Calculated properties

When a C atom (in C8H21N2Si; bonded to 3 H and C; one of 5 alike) of reacted SiH2(NHtBu)2 (split into C8H21N2Si (on Cu and O) and OH (with O from the slab, with no bond to the surface)) on bare Cu2O(111) (coverage 0.81 per nm²) is calculated with r2SCAN+rVV10 (remark: another termination may be more stable; the surface is metastable, as it has a lower form; includes a rearrangement of the slab; other products may be lower), the minimum C–H bond length is 1.09 Å, the d$_{max}$(C–H) is 1.10 Å, the internuclear distance of the carbon-carbon bond is 1.52 Å and the height above the topmost non-hydrogen atom of the adsorbate-free surface is 1.7 Å. When a defect pair of substitutional zirconium on the hafnium site and substitutional tungsten on the hafnium site in monoclinic hafnia (charge +1, spin 1/2, about C1 symmetry, nucleus: Hf with 7 O at 2.04 to 2.28 Å, 3.41 Å from the atom with the most spin) is calculated with r2SCAN on HSE06 geometries, the spin density integrated over the atom's Voronoi cell is 0.008 electrons. When an ordered monolayer of the alkene C10H20 (Si-H* + R-CH=CH2 → Si-CH2CH2R*, R = octyl) on Si(110), with one H on each top Si atom (4.79 molecules per nm², 2 per cell) is calculated with rev-vdW-DF2 (remark: this kind of calculation missed its lab check; such changes were mostly too negative), the WF shift vs. uncoated substrate (flat-band vacuum-level step) is -0.75 eV. We ran rev-vdW-DF2 on the reaction Si$_{2}$Cl$_{6}$* → SiCl$_{2}$SiCl$_{3}$* + Cl* on Ni/Si-terminated NiSi(111) precovered with 1.9 (Cp) per nm² (surface cell area 1.54 nm²) and found that its TS Si···Cl distance (bond cleavage) is 2.15 Å, its transition-state imaginary-mode wavenumber with immobile slab atoms, sign dropped is 103 1/cm, its net Bader charge of the adsorbate at the transition state is -0.38 e and its ZPE correction to the forward barrier is -0.02 eV. When a shorted capacitor of wurtzite Al0.67Sc0.33N (0001) between Al(111) electrodes (8 cation planes thick, ordered alloy with zigzag chains of the rarer cation, fcc Al strained to fit the film, abrupt single-domain model, polarized from bottom to top, with one N vacancy in the layer of cation plane 4 from the bottom, one per 55 Å², neutral cell) is calculated with LDA on r2SCAN+rVV10 geometries (remark: not checked against measurements; an electrode reconstructed), the formation energy of a vacancy with respect to N$_{2}$ at 0 K, without correction is 4.84 eV. When Si-C bond cleavage of the SiF$_{3}$-C$_{6}$H$_{5}$ cluster by the HF$_{2}$⁻ anion in aqueous solution (pristine or plasma-exposed low-k film model) (associative attack at 1 molar etchant, with 3 more water molecules included explicitly) is calculated with LC-ωPBE-D3(BJ)/SMD//B3LYP-D4 (remark: this method missed its lab check; the change with temperature is unreliable), the per-bond log10 TST rate (rate in s⁻¹) for 1 M etchant at T = 80 °C is -1.3. We ran r2SCAN on HSE06 geometries on a defect pair of a carbon-on-silicon antisite and substitutional aluminum on the silicon site in 3C-silicon carbide (3C polytype, charge 0, spin 1/2, about Cs symmetry, nucleus: C with 1 C at 1.69 Å and 3 Si at 1.92 to 1.93 Å, 2.6 Å from the atom with the most spin) (remark: in a test radical the isotropic part was over 25% off the all-electron value) and found that its ¹³C Fermi contact term a is 27.5 MHz and its anisotropic ¹³C HFC A$_{aniso}$ (A∥ = A$_{iso}$ + 2A_aniso) is 6.13 MHz. When a defect pair of substitutional strontium on the lanthanum site and substitutional hafnium on the aluminum site in rhombohedral LAO (charge-state-specific ground-state geometry) is calculated with hybrid DFT (HSE06) (remark: rough, as the host's stress is far from linear; the supercell may bias an open shell's anisotropy; not checked against measurements), the (+1/0) charge transition level above the VBM at -1.5% hydrostatic volume change is 0.089 eV, the (+1/0) charge transition level above the VBM at +1.5% hydrostatic volume change is 0.123 eV, the defect level E(+1/0) − E$_{v}$, (001) biaxial strain of +2% is 0.108 eV, the thermodynamic transition level (+1/0) relative to the valence band maximum, uniaxial stress along [100] giving -1% strain, energetically preferred orientation is 0.028 eV and the thermodynamic transition level (+1/0) relative to the valence band maximum, uniaxial stress along [100] giving +1% strain, energetically preferred orientation is 0.097 eV.